r2SCAN run on CoTiPo (F4̄3m, cubic) finished: energy of formation = -0.01 eV/atom
r2SCAN run on InBa₂AsO₆ (Fm3̄m, cubic) finished: energy of formation = -2.27 eV/atom
r2SCAN run on NdLaCa₂O₄ (Imma, orthorhombic) finished: energy of formation = -3.04 eV/atom
r2SCANh run on Nb₇Ti₄Zr₇TlCs₄O₄₂ (P1, triclinic) finished: energy of formation = -3.13 eV/atom